Calculations on cadmium incorporated on the antimony sublattice in Zr4Bi2Sb (space group No. 122) (1 of 4 replaced) with DFT (r2SCAN) yield a substitution energy of 1.73 eV.
Calculations on Ti6CoCu5 (space group No. 12) with DFT (PBEsol) yield a density of states within about 0.4 eV of the Fermi level of 1.159 states/eV per atom, a spin polarisation near the Fermi level of -0.78 % and a largest spin moment on one atom of 0.272 μB.
With DFT (r2SCAN), we obtain for cadmium incorporated on the magnesium sublattice (site 2 of 3) in CaMg5Pt6 (space group No. 65) (1 of 15 replaced) a lattice constant a of 4.261 Å, a lattice constant b of 12.80 Å, a lattice constant c of 7.186 Å, a mean distance from the doped site to its 12 nearest neighbours of 2.908 Å and a change in volume per atom of 0.427 %.
With DFT (r2SCAN), we obtain for a neutral Pt-on-Si antisite in CaPt2ZnSi (space group P4/nmm) (30-atom cell, from the pure elements) a formation energy of 1.17 eV.
With ωB97X, we obtain for Hg substituting for Ga (site 3 of 4) in Ga4Al3N5P2 (space group Cm) (1 in 8) (remark: doubtful: the cell isn't fully relaxed) a calculated widest gap near the Fermi level of 1.004 eV, a calculated gap between filled and empty levels of 0.000 eV, a net spin moment of the cell of 0.000 μB and a largest spin moment on one atom of 0.000 μB.
Calculations on the (100) surface of YScGa (space group Pnma) (7.6 Å film) with r2SCAN+SOC yield a surface energy of 1.37 J/m².
With hybrid DFT (HSE06), we obtain for a (1 1 0)-oriented surface of V3PdCu (space group No. 107) (8.5 Å thick film) a calculated band gap of 0.00 eV.
Calculations on a (0 1 0)-oriented surface of KCNSe (space group No. 57) (6.7 Å thick film) with DFT (r2SCAN) yield a calculated band gap of 4.36 eV.
Calculations on the (100) surface of BeHg2Te3 (space group Cmc21) (19.6 Å film) with GAM (remark: doubtful: it includes the strain energy of another functional's geometry) yield a surface energy of 0.07 J/m².
Calculations on a neutral Cd interstitial in Cd6S5Se (space group Pmmm) (24-atom cell, from the pure elements) with r2SCAN+rVV10 (remark: doubtful: it includes the strain energy of another functional's geometry) yield a formation energy of 2.52 eV.
With MS-PBEl, we obtain for Ca2MgAsSb (space group No. 36) a calculated widest gap near the Fermi level of 1.280 eV and a calculated gap between filled and empty levels of 1.280 eV.
With LAK, we obtain for a sheet of CdAt2 (space group R-3m) (2 layers) an ionization potential of 5.89 eV.
With hybrid DFT (HSE06), we obtain for a neutral silver vacancy (next to 4 Ag, 2 Mo and 6 W) in WMoIrAg (space group No. 25) (32-atom supercell, referenced to the pure elements) (remark: doubtful: it includes the strain energy of another functional's geometry) a formation energy of 1.71 eV.
With hybrid DFT (HSE06), we obtain for a (0 0 1)-oriented surface of MnSe2O5 (space group No. 15) (12.7 Å thick film) a largest spin moment on one atom of 4.463 μB.
With DFT (r2SCAN), we obtain for rhodium incorporated on the copper sublattice in L12 AuCu3 (space group No. 221) (16.7% Rh doping) a density of states within about 0.4 eV of the Fermi level of 0.422 states/eV per atom.
With SCAN+rVV10, we obtain for Cd substituting for Ca in CaSc2Pt3 (space group P4/mmm) (1 in 4) a density of states within about 0.4 eV of the Fermi level of 0.446 states/eV per atom.